AlGaP$_2$ in P$\bar{4}$m2 by DFT-LDA -> alloy formation enthalpy from the F$\bar{4}$3m parent compounds GaP and AlP 2.741 meV atom⁻¹